First-principles data

(101)-oriented Ti2Ge surface (space group I4/mcm, #140), d_slab = 3.9 Å by DFT (PBEsol) => work function 4.00 eV
(100)-oriented CaAu2GaAl surface (space group I-4m2, #119), d_slab = 6.2 Å by DFT (PBEsol) => work function 3.81 eV
(101)-oriented La4YSn3 surface (space group I4/mcm, #140), d_slab = 8.3 Å by DFT (PBEsol) => work function 3.22 eV
Ti5MoC6 (space group C2/m), (010) surface, 9.1 Å film by WC => work function 3.24 eV
(010)-oriented ordered PbSnSe0.5Te1.5 surface (space group C2/m, #12), d_slab = 6.7 Å by DFT (PBEsol) => work function 4.24 eV
(100)-oriented ordered In0.25Ga0.75 surface (space group I4/mmm, #139), d_slab = 8.1 Å by optB88-vdW => work function 4.04 eV
(010)-oriented Zr2TiN2 surface (space group C2/m, #12), d_slab = 9.2 Å by r2SCAN meta-GGA => work function 3.37 eV
(11-20)-oriented SrPdP surface (space group P-6m2, #187), d_slab = 6.1 Å by r2SCAN meta-GGA => work function 3.28 eV